With mBJ, we obtain for BaCa3Se4 [Cmmm, #65] (remark: doubtful) an effective mass of electrons of 0.49 mₑ.

With r²SCAN, we obtain for MgTiTe2 [P63/mmc, #194] (on the lattice of MgZrTe2) an average nearest-neighbor distance of 2.926 Å and an average distance from the Ti site to its 6 nearest neighbors of 2.911 Å.

With HSE, we obtain for BaZrTi2O7 [C2, #5] a length of lattice vector a of 7.516 Å, a unit-cell parameter b of 9.119 Å, a lattice parameter c of 4.984 Å, a crystal density of 4.308 g/cc, an average nearest-neighbor distance of 1.897 Å and an angle β between the conventional lattice vectors a and c of 100.1 °.

With HSE06+D3, we obtain for H2AlCl5 [P1] a crystal density of 1.670 g/cc, an average nearest-neighbor distance of 1.681 Å, a length of lattice vector a of 5.296 Å, a unit-cell parameter b of 6.613 Å, a lattice parameter c of 6.746 Å and an average distance from the Al site to its 4 nearest neighbors of 2.164 Å.